At the PBE0-D3(BJ) on r²SCAN+rVV10 geometries level, the reaction Si-O + H2 → Si-H + H-O of one molecule with one Si-O bond in amorphous phase of La2Si2O7 (one bond selected for low product energy, r = 1.64 Å, CN(attacked Si) = 4 O, CN(leaving O) = 1 Si + 2 La, angles to the bond at the leaving atom 96° and 108°) (remark: a learned potential made the glass) shows a computed Γ-point band gap of the cell before the molecule is introduced of 6.59 eV, a computed supercell band gap at Γ with the unreacted molecule nearby of 6.70 eV and a computed Γ-point band gap of the product supercell of 6.75 eV. At the r²SCAN+rVV10 level, the reaction Si-O + HCl → Si-Cl + H-O of one molecule with one Si-O bond in amorphous phase of Hf2Si2O5N2 (attack at the Si of one SiO3N1 unit, 1.61 Å bond picked for low saddle-point energy, leaving O shared by 2 Si with a bridging angle of 176°) (remark: a learned potential made the glass; the attacked bond doesn't fully break) shows a computed Γ-point band gap of the product supercell of 3.27 eV. At the PBE0-D3(BJ) on r²SCAN+rVV10 geometries level, the reaction B-O + H2 → B-H + H-O of one molecule with one B-O bond in borosilicate glass with four B to 15 Si (modelled as Si30B8O72) (at one 1.37 Å bond picked for a low transition state, with the attacked B bonded to 3 O, and the leaving O to 1 B and 1 Si at an angle of 125° to the bond) (remark: the glass is a bond-switching model; the attacked bond doesn't fully break) shows a computed Γ-point band gap of the cell at the transition state of 8.15 eV and a computed Γ-point band gap of the product supercell of 7.52 eV. According to r²SCAN+rVV10, the reaction Al-O + H2 → Al-H + H-O of one molecule with one Al-O bond in amorphous phase of LaAlO3 (one site chosen for a low-lying TS, bond length 1.76 Å, attacked Al neighbors: 4 O, leaving O neighbors: 1 Al + 3 La, angles to the bond: 84°, 123°, 131°) (remark: a learned potential made the glass; the attacked bond doesn't fully break; a higher saddle may lie on the way) has a computed Γ-point band gap of the cell at the transition state of 3.99 eV. At the PBE0-D3(BJ) on r²SCAN+rVV10 geometries level, the reaction Sn-O + H2 → Sn-H + H-O of one molecule with one Sn-O bond in amorphous SnO2 (at one 2.05 Å bond picked for a low transition state, with the attacked Sn bonded to 5 O, and the leaving O to 3 Sn at angles of 102° and 131° to the bond) (remark: a learned potential made the glass) shows a computed Γ-point band gap of the cell before the molecule is introduced of 3.08 eV and a computed supercell band gap at Γ with the unreacted molecule nearby of 3.27 eV. According to PBE0-D3(BJ) on r²SCAN+rVV10 geometries, the reaction Ta-O + H2S → Ta-SH + H-O of one molecule with one Ta-O bond in amorphous phase of Ta2O5 (for one representative 2.02 Å Ta–O bond, attacked Ta coordinated by 6 O, leaving O by 2 Ta, Ta–O–Ta angle 167°) (remark: a learned potential made the glass; the attacked bond doesn't fully break) has a computed Γ-point band gap of the cell at the transition state of 4.34 eV and a computed Γ-point band gap of the product supercell of 4.72 eV. At the PBE0-D3(BJ) on r²SCAN+rVV10 geometries level, the reaction Ti-O + H2 → Ti-H + H-O of one molecule with one Ti-O bond in amorphous phase of SrTiO3 (one site chosen for a low-lying TS, bond length 1.98 Å, attacked Ti neighbors: 5 O, leaving O neighbors: 3 Ti + 1 Sr, angles to the bond: 96°, 107°, 156°) (remark: a learned potential made the glass; reducing the cations instead may be far more favourable; the attacked bond doesn't fully break) shows a computed Γ-point band gap of the cell at the transition state of 5.62 eV and a computed Γ-point band gap of the product supercell of 5.44 eV. According to r²SCAN+rVV10, the reaction Si-O + NH3 → Si-NH2 + H-O of one molecule with one Si-O bond in amorphous phase of TiSi2O6 (at one typical 1.6 Å bond of the attacked SiO4 unit, leaving O shared by 1 Si and 2 Ti, its other bonds at 100° and 151° to this one) (remark: a learned potential made the glass; the attacked bond doesn't fully break) has a computed Γ-point band gap of the cell at the transition state of 3.68 eV and a computed Γ-point band gap of the product supercell of 3.64 eV. At the r²SCAN+rVV10 level, the reaction Ge-S + H2S → Ge-SH + H-S of one molecule with one Ge-S bond in amorphous phase of GeS2 (local geometry of one site selected for a low transition state: Ge–S 2.14 Å, Ge–S–Ge 100°, 3 S nearest neighbours at the attacked Ge, 2 Ge at the leaving S) (remark: a learned potential made the glass; the attacked bond doesn't fully break) shows a computed Γ-point band gap of the cell at the transition state of 1.80 eV and a computed Γ-point band gap of the product supercell of 1.66 eV. According to PBE0-D3(BJ) on r²SCAN+rVV10 geometries, the reaction Hf-O + CH3OH → Hf-OCH3 + H-O of one molecule with one Hf-O bond in amorphous phase of HfSiO4 (cleavage of one 1.98 Å bond chosen for a low-lying transition state, between an attacked Hf bonded to 6 O and a leaving O bonded to 1 Si and 1 Hf with a bond angle of 142°) (remark: a learned potential made the glass; the attacked bond doesn't fully break; a higher saddle may lie on the way) has a computed Γ-point band gap of the cell at the transition state of 6.88 eV. At the PBE0-D3(BJ) on r²SCAN+rVV10 geometries level, the reaction Si-O + HBr → Si-Br + H-O of one molecule with one Si-O bond in F-doped silicon oxide (SiOF) with 7 at.% F (amorphous Si36F8O68 model) (for one representative 1.62 Å Si–O bond, attacked Si coordinated by 4 O, leaving O by 2 Si, Si–O–Si angle 142°) (remark: the glass is a bond-switching model) shows a computed Γ-point band gap of the cell before the molecule is introduced of 8.47 eV, a computed supercell band gap at Γ with the unreacted molecule nearby of 7.13 eV and a computed Γ-point band gap of the product supercell of 7.42 eV. At the PBE0-D3(BJ) on r²SCAN+rVV10 geometries level, the reaction Al-O + HCl → Al-Cl + H-O of one molecule with one Al-O bond in amorphous phase of Zr2Al2O7 (at one typical 1.81 Å bond of the attacked AlO5 unit, leaving O shared by 1 Al and 2 Zr, its other bonds at 101° and 125° to this one) (remark: a learned potential made the glass) shows a computed Γ-point band gap of the cell before the molecule is introduced of 5.81 eV. At the PBE0-D3(BJ) on r²SCAN+rVV10 geometries level, the reaction Ga-O + HF → Ga-F + H-O of one molecule with one Ga-O bond in amorphous Ga2O3 (at one 1.84 Å bond picked as typical, with the attacked Ga bonded to 5 O, and the leaving O to 3 Ga at angles of 99° and 129° to the bond) (remark: a learned potential made the glass) shows a computed Γ-point band gap of the cell before the molecule is introduced of 4.38 eV and a computed supercell band gap at Γ with the unreacted molecule nearby of 4.38 eV. At the r²SCAN+rVV10 level, the reaction Ga-O + HBr → Ga-Br + H-O of one molecule with one Ga-O bond in amorphous phase of InGaZnO4 (at a 1.89 Å Ga–O bond taken as representative, attacked Ga coordinated to 5 O, leaving O to 2 Ga, 1 Zn and 1 In at angles of 97°, 99° and 136° to the bond) (remark: a learned potential made the glass; the molecule falls apart with no barrier; the attacked bond doesn't fully break) shows a computed Γ-point band gap of the product supercell of 1.42 eV. According to PBE0-D3(BJ) on r²SCAN+rVV10 geometries, the reaction Si-O + H2S → Si-SH + H-O of one molecule with one Si-O bond in amorphous Si2N2O (at one 1.64 Å bond picked as typical, with the attacked Si bonded to 1 O and 3 N, and the leaving O to 2 Si at an angle of 114° to the bond) (remark: a learned potential made the glass; the highest of 2 saddles; the attacked bond doesn't fully break) has a computed Γ-point band gap of the cell at the transition state of 5.00 eV. According to PBE0-D3(BJ) on r²SCAN+rVV10 geometries, the reaction As-Se + NH3 → As-NH2 + H-Se of one molecule with one As-Se bond in amorphous As2Se3 (at one 2.41 Å bond picked as typical, with the attacked As bonded to 3 Se, and the leaving Se to 2 As at an angle of 94° to the bond) (remark: a learned potential made the glass; a higher saddle may lie on the way) has a computed Γ-point band gap of the cell at the transition state of 2.53 eV.